DFT results

LiFePb2O6(001) surface (C2/c), 8.5 Å film by HSE (remark: not the ground state) → net magnetization 0.37 μB/atom
CsInVCl6 (P312), (11-20) surface, 6.5 Å film by DFT-LDA (remark: not the ground state) → net magnetization 0.33 μB/atom